[detailed balance with unit sticking on optB88-vdW//rev-vdW-DF2] adsorbed Al(C2H5)2Cl on Al/Ru-terminated RuAl(110) (remark: the same calculation in rev-vdW-DF2 missed its lab check on binding energies; some starts fell apart, so it may be short-lived): common logarithm of the desorption rate coefficient k_des in s⁻¹ at 200 °C = -5.2, common logarithm of the desorption rate coefficient k_des in s⁻¹ at 300 °C = -1.0, common logarithm of the desorption rate coefficient k_des in s⁻¹ at 400 °C = 1.9